Task: estimate the GGA-PBE result for Ta$_5$Cu$_3$Si$_4$ (Cm, No. 8).
Answer: density ρ 11.01 g/cm3, energy above the convex hull of competing phases 79 meV/atom, cohesive energy of the solid 6.18 eV/atom and total density of states (TDOS) at E$_F$ 0.35 per eV per atom

Q: What does r2SCAN+U give for Ac$_2$Ni$_2$O$_5$ (Pmmm, No. 47)?
A: The density ρ is 9.05 g/cm3, the energy above the convex hull of competing phases is 107 meV/atom and the total density of states (TDOS) at E$_F$ is 0.06 per eV per atom.

Q: What does r2SCAN+rVV10 give for RbFeBeAs$_2$ (Cccm, No. 66)?
A: The mean atomic volume is 21.5 Å³/atom.

Task: estimate the GGA-PBE result for SmNiZn (P$\bar{6}$2m, No. 189).
Answer: density ρ 8.10 g/cm3, energy above the convex hull of competing phases -16 meV/atom and total density of states (TDOS) at E$_F$ 0.74 per eV per atom

Q: What does r²SCAN give for MnCoB$_2$ (P2$_1$/m, No. 11)?
A: The formation energy from the elements is -0.31 eV/atom.

Task: estimate the r²SCAN result for K2Au3 (R-3m).
Answer: total magnetic moment per atom 0.00 μ_B/atom

Q: What does r²SCAN give for TiCrAs$_2$ (P$\bar{3}$m1, No. 164)?
A: The mean atomic volume is 17.1 Å³/atom.

Task: estimate the r²SCAN result for Na$_2$ZnF$_4$ (P2/c, No. 13).
Answer: formation energy from the elements -2.79 eV/atom

Q: What does r²SCAN give for Ba$_3$Ir$_7$Zn$_4$In$_4$ (Cmmm, No. 65)?
A: The formation energy from the elements is -0.26 eV/atom.

Q: What does HSE06+D3 give for KCuBe2As2 (R-3m)?
A: The mean atomic volume is 16.8 Å³/atom.

Task: estimate the HSE06 result for Ba$_3$ZrO$_5$ (Immm, No. 71).
Answer: total magnetic moment per atom 0.00 μ_B/atom

Q: What does r²SCAN give for CaIn2SnSb4 (I-4)?
A: The formation energy from the elements is -0.28 eV/atom.

Task: estimate the GGA-PBEsol result for Fe3Co2Ni9P7 (P-6).
Answer: formation energy from the elements -0.49 eV/atom

Q: What does HSE06 give for BaGaSnH (P3m1, No. 156)?
A: The calculated smallest direct band-gap energy E$_g$,dir is 0.81 eV, the density ρ is 5.61 g/cm3 and the energy above the convex hull of competing phases is -21 meV/atom.

Q: What does r²SCAN give for CuMnTeI (I212121)?
A: The calculated smallest direct band-gap energy E$_g$,dir is 1.65 eV.

Q: What does r²SCAN give for Sc$_3$PtN (P4/mmm, No. 123)?
A: The formation energy from the elements is -1.34 eV/atom.

Task: estimate the r²SCAN result for LuNiC$_2$ (Amm2, No. 38).
Answer: density ρ 9.37 g/cm3, energy above the convex hull of competing phases -43 meV/atom, cohesive energy of the solid 6.47 eV/atom and total density of states (TDOS) at E$_F$ 0.22 per eV per atom

Task: estimate the r²SCAN result for SrPbLuTaO$_6$ (R3, No. 146).
Answer: r2SCAN electronic dielectric constant 4.93

Q: What does r2SCAN+rVV10 give for RbAlGe$_2$O$_6$ (P1, No. 1)?
A: The bulk modulus B is 28 GPa.

Q: What does r2SCAN0 give for K$_3$Sm(PO$_4$)$_2$ (P2$_1$/m, No. 11)?
A: The formation energy from the elements is -2.88 eV/atom.

Q: What does GGA-PBE give for In<sub>4</sub>Pd<sub>5</sub>Tm (R-3m)?
A: The formation energy from the elements is -0.63 eV/atom.

Q: What does GGA-PBE give for ZrNiGa (P$\bar{6}$2m, No. 189)?
A: The density ρ is 7.66 g/cm3, the energy above the convex hull of competing phases is -83 meV/atom, the cohesive energy of the solid is 5.19 eV/atom and the total density of states (TDOS) at E$_F$ is 0.34 per eV per atom.

Task: estimate the r²SCAN result for Th$_3$Mn$_2$Fe$_5$Co$_2$ (C2/m, No. 12).
Answer: total magnetic moment per atom 0.00 μ_B/atom

Q: What does r2SCAN+U give for VO(AsO$_4$) (Cc, No. 9)?
A: The total magnetic moment per atom is 0.00 μ_B/atom.